Simulation summary

At the DD-RSH-CAM level, substitutional F on the Te site (F(Te)) in monoclinic arsenic(III) telluride (on the 4i site with 3 As neighbours at a mean 2.82 Å) shows a distance from the F atom to its nearest neighbour, As (charge +1) of 1.77 Å, a displacement of the F atom from the lattice site (charge +1) of 1.15 Å, a distance from the F atom to its nearest neighbour, As (charge -1) of 1.79 Å and a displacement of the F atom from the lattice site (charge -1) of 1.26 Å.